Within PBEsol, tin tungsten oxide (SnWO<sub>5</sub>) (space group Pmc2<sub>1</sub>) (+1% uniaxial strain along [001]) is found to have a hole eff. mass (directional harmonic avg.) of 4.523 m₀, an E<sub>strained</sub> − E<sub>unstrained</sub> of 0.181 meV per atom and a longitudinal stress in uniaxial tension (+) or compression (−) of 0.311 GPa. lanthanum zinc zirconium oxide (La<sub>2</sub>ZnZrO<sub>6</sub>) (space group Fm-3m) was studied in LDA (remark: doubtful), where its hole eff. mass (directional harmonic avg.) equals 0.768 m₀. Within SCAN, Li2ZnSnS4 (space group I-42m) (remark: doubtful) is found to have a hole eff. mass (directional harmonic avg.) of 0.652 m₀. Within r²SCAN, lanthanum gadolinium oxide (LaGdO<sub>3</sub>) (space group P3m1) is found to have a hole eff. mass (directional harmonic avg.) of 1.281 m₀ and a maximum site-projected spin moment of 6.755 μ_B. lithium hafnium oxide (Li<sub>8</sub>HfO<sub>6</sub>) (space group R-3) was studied in PBE, where its hole eff. mass (directional harmonic avg.) equals 1.250 m₀. B2NP (space group Amm2) (at 2 GPa) was studied in rVV10 (remark: doubtful), where its hole eff. mass (directional harmonic avg.) equals 0.488 m₀. Within PBEsol, rutile TiO<sub>2</sub> (+1.5% biaxial strain in the (001) plane, other dimensions held) (remark: doubtful) is found to have a hole eff. mass (directional harmonic avg.) of 5.275 m₀. Experiment gives unstrained TiO2 (anatase, I41/amd) a hole mass of 0.8 m_e (298 K). ZnCdGe2O6 (space group R3) was studied in r²SCAN+D3(BJ) (remark: doubtful), where its hole eff. mass (directional harmonic avg.) equals 2.992 m₀. Within PBEsol, barium strontium titanium oxide (Ba<sub>2</sub>SrTi<sub>3</sub>O<sub>9</sub>) (space group Cmmm) (at 20 GPa) (remark: doubtful) is found to have a hole eff. mass (directional harmonic avg.) of 1.065 m₀. lithium zinc phosphide (LiZnP) (space group F-43m) (+2.25% uniaxial strain along [110], other dimensions held) was studied in PBE, where its hole eff. mass (directional harmonic avg.) equals 0.218 m₀, its E<sub>strained</sub> − E<sub>unstrained</sub> equals 2.979 meV per atom and its longitudinal stress in uniaxial tension (+) or compression (−) equals 2.812 GPa. Within r²SCAN, rubidium niobium oxide (Rb<sub>3</sub>NbO<sub>8</sub>) (space group I-42m) (-1% biaxial strain in the (100) plane) (remark: doubtful) is found to have a hole eff. mass (directional harmonic avg.) of 4.383 m₀. magnesium titanium oxide (MgTiO<sub>3</sub>) (space group I4/mcm) was studied in r²SCAN (remark: doubtful), where its hole eff. mass (directional harmonic avg.) equals 0.684 m₀. Within PBEsol, bismuth copper sulfide (BiCu<sub>3</sub>S<sub>3</sub>) (space group R-3) (remark: doubtful) is found to have a hole eff. mass (directional harmonic avg.) of 1.020 m₀. hafnium zirconium sulfide (Hf<sub>3</sub>Zr<sub>2</sub>S<sub>10</sub>) (space group C2/m) (+1% uniaxial strain along [010]) was studied in PBE+D3(BJ), where its hole eff. mass (directional harmonic avg.) equals 0.647 m₀, its E<sub>strained</sub> − E<sub>unstrained</sub> equals 0.846 meV per atom and its longitudinal stress in uniaxial tension (+) or compression (−) equals 1.325 GPa. Within PBE+D2, Si2GeO6 (space group C222) (at 20 GPa) is found to have a hole eff. mass (directional harmonic avg.) of 1.495 m₀. Within PBE, scandium lead niobium oxide (ScPb<sub>2</sub>NbO<sub>6</sub>) (space group Amm2) (-3% biaxial strain in the (100) plane) (remark: doubtful) is found to have a hole eff. mass (directional harmonic avg.) of 0.623 m₀.